DFT-PBEsol run on tetragonal Au2Ga3Zn (#132) (remark: doubtful) finished: total-energy difference E − E(ordered Pn-3m) = 4.676 meV/atom